Computed values

[r2SCAN] Cs2CuKSiTe4 in P212121, No. 19: mass per unit volume = 4.42 g/cm3, energy above the lowest-energy combination of other phases = 31 meV/atom, atomisation energy per atom = 3.00 eV per atom
[r2SCAN+rVV10] SiTe in Cmc21, No. 36: mass per unit volume = 4.51 g/cm3, energy above the lowest-energy combination of other phases = 58 meV/atom, atomisation energy per atom = 3.68 eV per atom
[r2SCAN] Au4Be3 in I4/mmm: mass per unit volume = 14.31 g/cm3, energy above the lowest-energy combination of other phases = 6 meV/atom, atomisation energy per atom = 3.70 eV per atom, total density of states (TDOS) at E_F = 0.21 per eV per atom
[r2SCAN] SbAs in Pnma: mass per unit volume = 5.70 g/cm3, energy above the lowest-energy combination of other phases = 1 meV/atom, atomisation energy per atom = 2.71 eV per atom; vs measured: SbAs (allemontite, R-3m): density = 6 g/cm³
[r2SCAN] MoNW in Pbcm, No. 57: mass per unit volume = 13.56 g/cm3, energy above the lowest-energy combination of other phases = 74 meV/atom, atomisation energy per atom = 6.42 eV per atom, total density of states (TDOS) at E_F = 0.38 per eV per atom
[r2SCAN] Zn3N2 in Ia-3: mass per unit volume = 6.49 g/cm3, energy above the lowest-energy combination of other phases = -23 meV/atom, atomisation energy per atom = 2.83 eV per atom; vs measured: density = 6.22 g/cm³ (cubic, 298 K)
[r2SCAN] cubic BaO3Ti in Pm-3m, No. 221: mass per unit volume = 6.08 g/cm3, energy above the lowest-energy combination of other phases = 9 meV/atom, atomisation energy per atom = 6.43 eV per atom; vs measured: density = 6.02 g/cm³ (cubic)
[r2SCAN] Rb3LiF4 in R-3c: mass per unit volume = 3.63 g/cm3, energy above the lowest-energy combination of other phases = 30 meV/atom, atomisation energy per atom = 3.83 eV per atom